Calculations on the (100) surface of In3AlAs4 (P-43m) with DFT (r2SCAN) yield a surface energy γ of 0.80 J/m².

Calculations on the (201) surface plane of B4 Nb3 Re2 Ti1 (Cmcm, No. 63) with DFT (r2SCAN) yield a surface energy γ of 3.59 J/m².

Calculations on the (001) surface plane of Ga2 I8 Mg1 (C2/m, No. 12) with r2SCAN+rVV10 (remark: perhaps lowered by a distortion) yield a surface energy γ of 0.22 J/m².

With DFT-PBEsol, we obtain for the (102) surface plane of Cu2 Mg1 Si2 (I4/mmm, No. 139) a surface energy γ of 1.19 J/m².

With r2SCAN+rVV10, we obtain for the (11-1) surface plane of monoclinic sodium hexafluoroscandate a surface energy γ of 0.61 J/m².

With r2SCAN+rVV10, we obtain for the (0001) surface plane of In2 Te4 Y1 (R-3m, No. 166) a surface energy γ of 0.16 J/m².

Calculations on the (111) surface plane of H5 Ni2 Zr2 (Amm2, No. 38) (spin-restricted) with DFT (r2SCAN) yield a surface energy γ of 1.50 J/m².

With r2SCAN+D4, we obtain for the (40-1) surface of BiGeSe2I (C2/m) a surface energy γ of 0.26 J/m².

Calculations on the (210) surface plane of ordered In<sub>0.75</sub>Ga<sub>0.25</sub>N (Pmn2<sub>1</sub>, No. 31) with DFT (r2SCAN) yield a surface energy γ of 1.50 J/m².

With DFT (r2SCAN), we obtain for the (11-20) surface plane of Ba2 O6 Ta1 Tl1 (R-3, No. 148) a surface energy γ of 1.04 J/m².

With DFT (r2SCAN), we obtain for the (010) surface plane of ordered Hf<sub>0.5</sub>Zr<sub>0.5</sub>O<sub>2</sub> (Cmmm, No. 65) a surface energy γ of 1.19 J/m².

Calculations on the (10-12) surface plane of Al1 N2 Ta1 (P6<sub>3</sub>/mmc, No. 194) with DFT (r2SCAN) yield a surface energy γ of 2.77 J/m².

Calculations on the (001) surface plane of Ga2 Ge1 Hf1 Lu2 Mg2 O12 (Ibca, No. 73) with DFT (r2SCAN) yield a surface energy γ of 1.47 J/m².

With r2SCAN+rVV10, we obtain for the (120) surface plane of ordered AlSb<sub>0.5</sub>As<sub>0.5</sub> (Pmn2<sub>1</sub>, No. 31) a surface energy γ of 0.74 J/m².

Calculations on the (20-1) surface plane of Ni5 Si4 (P2<sub>1</sub>/m, No. 11) (spin-restricted) with DFT (r2SCAN) yield a surface energy γ of 1.94 J/m².

With r2SCAN+rVV10, we obtain for the (011) surface plane of Mg2 Mn1 N2 (Ibam, No. 72) (remark: may be polar) a surface energy γ of 1.80 J/m².